DFT results

r²SCAN+rVV10 predicts that the reaction MoH(C5H5)2* + H2 → MoH2(C5H5)2* + H* (with that H on an atom that held the fragment) on amorphous HfO₂ at 6.7 OH·nm⁻² bearing the O-MoH(C₅H₅)₂* species left when Cp2MoH2 reacts with O-H* and gives off H₂ (cell footprint 1.19 nm²) (remark: a product has no bond to the surface, and might desorb; one patch of a glass that a learned potential made; other bonds change too) has a newly formed H-O bond length in the product of 0.97 Å and a newly formed Mo-H bond length in the product of 1.69 Å. r²SCAN+rVV10 gives H2O adsorbed on a full inhibitor layer of (diethylamino)trimethylsilane (bound by SiMe3(NEt2) → SiC7H18N* + ½ H2; 1.9 per nm²) on bare Ru(0001) surface (cell footprint 1.57 nm²) (remark: includes a rearrangement of the surface) a change in surface dipole moment per simulation cell upon adsorption (positive when its positive end faces outward) of 0.03 e Å, a Φ(with adsorbate) − Φ(without adsorbate) of -0.04 eV, a zero-point vibrational energy correction to E_ads of 0.10 eV and a harmonic adsorption entropy at 250 °C and 1 bar of -125 J/(mol K). transition-state theory on optB88-vdW//r²SCAN+rVV10 gives the reaction [C4H11O3Si]* + Ru(tmm)(CO)3 → [C4H11O3Si]Ru(tmm)(CO)2* + CO (Ru(tmm)(CO)3 = tricarbonyl(trimethylenemethane)ruthenium) at a full inhibitor layer of butyltrihydroxysilane (bound by Si(nBu)(OH)3 → SiC4H11O3* + ½ H2; 5.4 per nm²) on bare Cu(111) surface (surface cell area 1.48 nm², p = 10 Pa) (remark: not checked against measurements; from a constrained structure, not a true saddle; the reference layer relaxed to a lower form; with estimated vibrations) a log k (base 10, k in s⁻¹) for the surface reaction from the adsorbed state at 250 °C of -46.7. rev-vdW-DF2//r²SCAN+rVV10 predicts that the reaction C5H14NSi* + H2 → SiMe3(NMe2) + H* at a full inhibitor layer of (dimethylamino)trimethylsilane (bound by SiMe3(NMe2) → SiC5H14N* + ½ H2; 2.0 per nm²) on bare W(110) surface (cell footprint 1.48 nm²) (remark: r2SCAN+rVV10 missed its lab check on layers' densities and losses; the saddle may be that of another motion) has a reaction barrier from the adsorbed state of 0.30 eV, an apparent activation energy relative to the separated reactants of 0.26 eV and a maximum activation energy from any minimum along the reaction path of 1.41 eV. transition-state theory on ωB97M-V//r²SCAN+rVV10 gives the reaction Ru(acac)(CO)2* + H2 → RuH(CO)2* + Hacac on β-Si3N4(0001) with 6.0 OH and 6.0 NH per nm², carrying the product of O-H* + Ru(acac)2(CO)2 → O-Ru(acac)(CO)2* + Hacac (surface cell area 1.50 nm², p = 10 Pa) (remark: not checked against measurements; the precursor's own reaction is doubtful; the slab has a lower form) an activation energy for reaction out of the adsorbed state from the Arrhenius equation at 250 °C of 0.86 eV, a log k (base 10, k in s⁻¹) for the surface reaction from the adsorbed state at 250 °C of 4.4, a log10 of the backward rate constant (s⁻¹) at 250 °C of 3.2, an activation energy from the local Arrhenius slope for gaseous product desorption at 250 °C of 1.13 eV, a log10 of the desorption rate constant of the gaseous product in s⁻¹ at 250 °C of 7.0 and a log10 of the reaction probability per surface collision at 250 °C of -8.3. transition-state theory on optB88-vdW//r²SCAN+rVV10 predicts that the reaction Ge2H6 → GeH2(GeH3)* + H* (opening one of the surface's Si-Si bonds) on H-passivated Si(110) with a single H bonded to every outermost Si atom (surface cell area 1.25 nm², p = 10 Pa) (remark: r2SCAN+rVV10 missed its lab check on sticking probabilities; a higher saddle may lie on the way; other bonds change too) has an activation energy for reaction out of the adsorbed state from the Arrhenius equation at 250 °C of 2.27 eV, a log k (base 10, k in s⁻¹) for the surface reaction from the adsorbed state at 250 °C of -9.9, a log10 of the backward rate constant (s⁻¹) at 250 °C of -0.5 and a log₁₀ of the forward reaction rate per surface site (s⁻¹) at 250 °C, back reaction ignored of -18.6. transition-state theory on r²SCAN+rVV10 (no better than guessing on published processes) predicts that the initial uptake of tris(acetylacetonato)iridium with no inhibitor on adsorbate-free TiN(100) versus a-Si₃N₄ with coverages of 4.3 NH₂ nm⁻² and 4.3 NH nm⁻² (partial pressure of the precursor: 10 Pa) (remark: this method missed its lab check on sticking probabilities; first steps on ideal surfaces, not a film's selectivity; one patch of a glass that a learned potential made; the slab has a lower form; this approach missed its lab check on selectivity; uptake on TiN(100) may be too high) has a decades of uptake selectivity, TiN(100) over Si₃N₄, at 150 °C of 16.5, a decades of uptake selectivity, TiN(100) over Si₃N₄, at 250 °C of 14.7 and a decades of uptake selectivity, TiN(100) over Si₃N₄, at 350 °C of 13.5. ωB97M-V//r²SCAN+rVV10 predicts that the reaction HfCp(NMe2)3 → Hf(C5H5)(NMe2)2* + NMe2* (opening one of the surface's Si-O bonds; HfCp(NMe2)3 = (cyclopentadienyl)tris(dimethylamido)hafnium) on (101) surface of α-cristobalite SiO₂ with 4.9 Si–H bonds per nm² (cell footprint 1.63 nm²) (remark: not checked against measurements) has an E(adsorbed products) − E(separated reactants) of -0.18 eV. r²SCAN+rVV10 predicts that the reaction Ru(EtCp)2 → C14H17Ru* + H* (by C-H scission, and then H2O leaves to the gas; Ru(EtCp)2 = bis(ethylcyclopentadienyl)ruthenium) at a full inhibitor layer of (dimethylamino)trimethylsilane (bound by SiMe3(NMe2) + H* → SiC3H9* + C2H7N; 2.8 per nm²), less one molecule per cell, on wz-CoO(0001) with 5.7 bridging OH nm⁻², as a model of the native oxide on cobalt (cell footprint 1.40 nm²) (remark: not checked against measurements) has an apparent activation energy relative to the separated reactants of -0.21 eV, a reaction barrier from the adsorbed state of 0.81 eV, a change in transition-state energy due to the inhibitor (inhibited − uninhibited, most favorable site on each) of -0.31 eV, an E(adsorbed products) − E(separated reactants) of -0.38 eV and a reaction energy from the separated reactants to the separated products of 0.41 eV. optB88-vdW//r²SCAN+rVV10 predicts that the reaction [C5H4N]H* + Hf(NMe2)4 → [C5H4N]Hf(NMe2)3* + HNMe2 (Hf(NMe2)4 = tetrakis(dimethylamido)hafnium) at a full inhibitor layer of pyridine (bound by pyridine → C5H4N* + H*; 2.0 per nm²) on a-MoO₃ with 4.1 OH/nm² (Mo native oxide model) (cell footprint 1.46 nm²) (remark: not checked against measurements; from a constrained structure, not a true saddle; its electronic state is in doubt; one patch of a glass that a learned potential made) has an apparent activation energy relative to the separated reactants of -1.20 eV and a reaction barrier from the adsorbed state of 0.12 eV. optB88-vdW//r²SCAN+rVV10 gives bis(ethylcyclopentadienyl)ruthenium adsorbed on a full inhibitor layer of 1,2-ethanedithiol (bound by ethanedithiol → C2H5S2* + ½ H2; 3.4 per nm²), less one molecule per cell, on clean (100) surface of TiN (cell footprint 1.78 nm²) (remark: not checked against measurements; the reference layer relaxed to a lower form) an adsorption energy for molecular (undissociated) adsorption, negative if favorable of -1.39 eV. transition-state theory on rev-vdW-DF2//r²SCAN+rVV10 (no better than guessing on published processes) predicts that the initial uptake of (cyclopentadienyl)tris(dimethylamido)hafnium with no inhibitor on bare Cu(100) vs. a-SiO₂ (4.1 OH/nm²) (partial pressure of the precursor: 10 Pa) (remark: this method missed its lab check on sticking probabilities; first steps on ideal surfaces, not a film's selectivity; one patch of a glass that a learned potential made; the limits are for a further step that takes 1 s or no time; the slab has a lower form; this approach missed its lab check on selectivity; uptake on Cu(100) may be too high) has a lower limit of log_10[R_uptake(Cu(100))/R_uptake(SiO₂)] at 350 °C of -8.0 and an upper bound of log_10(r_Cu(100)/r_SiO₂), r = uptake rate, at 350 °C of -5.8. transition-state theory on optB88-vdW//r²SCAN+rVV10 predicts that the reaction [C5H7O2]* + Ru(tmm)(CO)3 → [C5H7O2]Ru(tmm)(CO)2* + CO (Ru(tmm)(CO)3 = tricarbonyl(trimethylenemethane)ruthenium) at a full inhibitor layer of acetylacetone (enol) (bound by Hacac + OH* → C5H7O2* + H2O; 2.5 per nm²), less one molecule per cell, on amorphous RuO₂ film on Ru(0001) bearing 3.8 OH/nm² (model of the native oxide on Ru) (surface cell area 1.57 nm², p = 10 Pa) (remark: not checked against measurements; a structure isn't fully relaxed; an upper limit; from a constrained structure, not a true saddle; its electronic state is in doubt; one patch of a glass that a learned potential made; the true top may be higher; with estimated vibrations) has a log k (base 10, k in s⁻¹) for the surface reaction from the adsorbed state at 250 °C of -12.8. optB88-vdW//r²SCAN+rVV10 predicts that tricarbonyl(1,3-cyclohexadiene)ruthenium adsorbed on bare TaN(100) (cubic, distorted) (cell footprint 1.54 nm²) (remark: not checked against measurements; a structure isn't fully relaxed; its electronic state is in doubt; the ideal slab's distortion is peculiar to this cell) has an adsorption energy for molecular (undissociated) adsorption, negative if favorable of -2.90 eV. r²SCAN+rVV10 predicts that the reaction Ge-H* + Si3H8 → Ge-SiH(SiH3)2* + H2 on Si0.5Ge0.5(100)-(2×1), with one H on each dimer atom (1.22 nm² cell) (remark: one random arrangement of the alloy) has a H-H separation at the saddle point (bond formed in the reaction) of 0.80 Å, a d_TS(Si–Ge) of the bond formed in the reaction of 3.76 Å, a d_TS(Ge–H) of the bond cleaved in the reaction of 2.35 Å, a d_TS(Si–H) of the bond cleaved in the reaction of 2.09 Å, a lower bound on the magnitude of the imaginary vibrational frequency at the transition state of 274 cm⁻¹ and a ZPE(TS) − ZPE(separated reactants) of 0.00 eV. transition-state theory on rev-vdW-DF2//r²SCAN+rVV10 predicts that the reaction Ru(tmm)(CO)3 → RuC6H6O2* + CO* (Ru(tmm)(CO)3 = tricarbonyl(trimethylenemethane)ruthenium) on molybdenum (110) surface with an ordered (2×1) oxygen adlayer in three-fold hollows at half-monolayer coverage (surface cell area 1.12 nm², p = 10 Pa) (remark: this method missed its lab check on sticking probabilities; a lower, reacted state exists; with estimated vibrations) has a log k (base 10, k in s⁻¹) for the surface reaction from the adsorbed state at 250 °C of 9.0. transition-state theory on optB88-vdW//r²SCAN+rVV10 gives the reaction Ru(tmm)(CO)3 → Ru(tmm)(CO)2* + CO* (Ru(tmm)(CO)3 = tricarbonyl(trimethylenemethane)ruthenium) at a full inhibitor layer of (dimethylamino)trimethylsilane (bound by SiMe3(NMe2) → SiC5H14N* + ½ H2; 2.0 per nm²) on bare Co(0001) surface (surface cell area 1.47 nm², p = 10 Pa) (remark: not checked against measurements; from a constrained structure, not a true saddle; the inhibitors move aside, over an unknown barrier; the product can fall back, so it assumes a further step that takes 1 s; the top may be a constrained point on the way into the layer; with estimated vibrations) a log10 of the net rate per site in s⁻¹ at 150 °C, ignoring competing reactions of 4.1, a log10 of the net rate per site in s⁻¹ at 250 °C, ignoring competing reactions of 3.5 and a log10 of the net rate per site in s⁻¹ at 350 °C, ignoring competing reactions of 1.6. transition-state theory on rev-vdW-DF2//r²SCAN+rVV10 (no better than guessing on published processes) gives the initial uptake of SiCl4 with no inhibitor on bare Si(100), with buckled dimers (p(2×2)) versus amorphous Si3N4 with 4.3 NH2 and 4.3 NH per nm² (precursor at 10 Pa) (remark: this method missed its lab check on sticking probabilities; first steps on ideal surfaces, not a film's selectivity; one patch of a glass that a learned potential made; the limits are for a further step that takes 1 s or no time; the slab has a lower form; this approach missed its lab check on selectivity; uptake on Si3N4 may be too low; uptake on bare Si may be too low) a lower-bound log10 uptake selectivity (rate on bare Si over rate on Si₃N₄) at 600 °C of -1.0 and an upper bound of log₁₀ of the uptake rate on bare silicon relative to Si₃N₄ at 600 °C of 0.3. transition-state theory on r²SCAN+rVV10 predicts that the reaction MoF5* + H2 → MoHF4* + HF on Cu₂O(100) with 5.6 bridging OH per nm² (a model of copper's native oxide), carrying the product of O-H* + MoF₆ → O-MoF₅* + HF (surface cell area 1.43 nm², p = 10 Pa) (remark: not checked against measurements; other bonds change too; the precursor's own reaction is doubtful) has an activation energy from the local Arrhenius slope for gaseous product desorption at 250 °C of 0.69 eV, a log10 of the product desorption prefactor in s⁻¹ (250 °C) of 15.6 and a log10 of the desorption rate constant of the gaseous product in s⁻¹ at 250 °C of 8.9. ωB97M-V//r²SCAN+rVV10 gives the reaction SiCl4 → SiCl3* + Cl* (with one of the surface's OH pulled off it and onto the Si in the product's settled form, so that the unit has no bond to the surface) on amorphous Al₂O₃ with 7.2 OH per 100 Å² of surface (cell footprint 1.11 nm²) (remark: not checked against measurements; a product has no bond to the surface, and might desorb; one patch of a glass that a learned potential made; other bonds change too; the slab has a lower form) an adsorbed-product state energy with respect to the isolated reactants (with annealing of the surface) of -1.26 eV. ωB97M-V//r²SCAN+rVV10 gives tetrakis(tert-butoxo)hafnium adsorbed on amorphous InGaZnO₄ with 6.9 OH per 100 Å² of surface (cell footprint 2.33 nm²) (remark: not checked against measurements; includes a rearrangement of the surface; one patch of a glass that a learned potential made; the adsorbed molecule has a nearly broken bond; the slab has a lower form) an adsorption energy for molecular (undissociated) adsorption, negative if favorable of -2.87 eV. r²SCAN+rVV10 gives the reaction Mo(CO)3(cht·H)* + H2 → Mo(CO)2(cht·H)(H2)* + CO on amorphous TiO₂ surface with 4.1 OH per nm², after Mo(cht)(CO)₃ adsorption via H transfer from O-H* to cht, giving O-Mo(CO)₃(cht·H)* (cell footprint 1.46 nm²) (remark: not checked against measurements; one patch of a glass that a learned potential made) an E(adsorbed products) − E(separated reactants) of 0.61 eV, a reaction energy from the separated reactants to the separated products of 1.02 eV and an E_des of the gaseous product of 0.41 eV.